Calculated properties

compound; symmetry; system; functional; work function [eV]
BaIr2P2(001) slab; I4/mmm, tetragonal; -; r2SCAN+rVV10; 1.87
V4Mo3Tc(201) slab; Pmmm, orthorhombic; -; DFT-r2SCAN; 4.08
Ni2TaSi(11-21) slab; P6_3/mmc, hexagonal; without spin polarization; DFT-PBEsol; 4.58
Zr5As3O; P63/mcm; (11-22) surface; DFT-PBEsol; 3.60
Nb2B3(151) slab; Cmcm, orthorhombic; -; DFT-r2SCAN; 3.93
SrZr2N3(01-13) slab; P-3m1, trigonal; -; DFT-PBEsol; 2.29
Co6Pt2Si(310) slab; Cmcm, orthorhombic; -; DFT-r2SCAN; 4.96
C54 titanium digermanide(111) slab; -; -; DFT (LDA); 4.59
γ-titanium aluminide(101) slab; P4/mmm, tetragonal; -; DFT-r2SCAN; 4.36
HfTi2N3(101) slab; C2/c, monoclinic; -; DFT-r2SCAN; 2.46
Ti4C2O(100) slab; C2/m, monoclinic; -; DFT-r2SCAN; 4.54
Zr4SnC3(10-10) slab; P6_3/mmc, hexagonal; -; DFT-r2SCAN; 3.59